Formula & Space group & Functional & BeMg$_{3}$S$_{4}$–ZnMg$_{3}$S$_{4}$ mixing energy (I$\bar{4}$2m endmembers as reference) [meV atom⁻¹] \\
\hline
BeZnMg$_{6}$S$_{8}$ & #38 & r2SCAN meta-GGA & 4.547 \\